{"compound": "In2GeCl6", "space_group": "P-3m1", "method": "DD-RSH-CAM", "calculated band gap [eV]": 2.64}